Compound  System  Method  Remark  Result
amorphous InGaZnO4 of low density (4.75 g/cm³)  In atom (with a share of the trapped electrons; neighbours O at 2.03, 2.12 and 2.18 Å; nearest metal Ga at 2.83 Å; 3.03 Å from the defect) at interstitial H (charge -1; as a hydroxyl; nearest metals Ga at 2.6 Å, In at 2.9 Å, In at 3.0 Å, Ga at 3.8 Å and Zn at 3.8 Å)  r2SCAN meta-GGA  not checked against measurements; a learned potential made the glass; metals trap two of the electrons, and in HSE06 such forms are almost never as stable as charge +1; without the cell's charged background, about 0.2 eV higher per unit of positive charge; with the core hole its sign may differ  initial-state indium 1s core-electron binding energy minus its mean value in the film without defects -0.03 eV; In 1s BE shift (initial state only, same atom, defective minus pristine) -0.26 eV
SiOCH model surface of methylated a-SiO₂ (2.8 Si-CH₃/nm², 1.4 OH/nm²)  reaction O-H* + SiH3(nBu) → O-SiH2(nBu)* + H2 (SiH3(nBu) = butylsilane), 1.45 nm² cell  r²SCAN+rVV10  one patch of a glass that a learned potential made; the slab may have a lower form  H-H separation at the saddle point (bond formed in the reaction) 1.17 Å; Si–O separation at the saddle point for the bond that forms 1.93 Å; O–H separation at the saddle point for the bond that breaks 1.10 Å; Si–H separation at the saddle point for the bond that breaks 1.70 Å; minimum possible magnitude of the transition state's imaginary frequency 1020 1/cm; zero-point energy of the transition state less that of the separated reactants -0.06 eV